Calculated properties

compound	space group	case	experiment	theory	remark	result
2H-WS2	P63/mmc	+1.5% biaxial strain in the (0001) plane	-	optB88-vdW	-	CBM effective mass 0.47 m_0
K3Br2I	P-6m2	in the unit cell of Tl3Br2I	-	PBEsol	-	softest optical mode frequency at q = 0 (negative if unstable) 45.93 cm-1; direction-averaged optical dielectric constant 2.785; direction-averaged n(0) 1.669; signed birefringence (nε − nω) 0.009
AlGaO3	R3c	-	-	SevenNet-l3i5 (machine-learned potential)	-	enthalpy of formation -2.41 eV per atom
Mo2SSe3	-	sheet, +1% uniaxial strain in its plane, at right angles to a shortest lattice vector	-	PBE+rVV10L	doubtful	ionization potential (IP) 5.33 eV
layered LiCoO2	R-3m	+1% biaxial strain in the (0001) plane	unstrained LiCoO2 (alpha-NaFeO2 type, R-3m): a = 2.816, c = 14.056 Å; unstrained LiCoO2 (layered rhombohedral, R-3m): density 5.05 g/cm³	PBE	-	lattice parameter a 2.876 Å; lattice parameter c 13.92 Å; ρ 4.887 g/cm³; mean nearest-neighbour distance 1.985 Å; distance from oxygen to the closest atom in its first coordination shell 1.941 Å; maximum distance from O to its first-shell neighbors 2.119 Å
KAuBrI	R3m	pressurized to 1.5 GPa	-	PBEsol	-	CBM effective mass 0.21 m_0
TiV2NbO8	Immm	-	-	PBEsol	-	density of states N(E) averaged over approximately EF ± 0.4 eV 0.468 states/eV per atom; spin polarisation near the Fermi level 85.93 %; maximum local spin moment 1.291 μB
Ge3C2	Cm	(001) in-plane biaxial strain of +1.5%	-	GFN1-xTB (tight binding)	doubtful: it relaxed to a cell whose proportions differ from the given one's by over 8%	density of states N(E) averaged over approximately EF ± 0.2 eV 0.161 states/eV per atom; elastic strain energy 2.942 meV atom⁻¹; mean in-plane normal stress in the tension-positive convention 1.997 GPa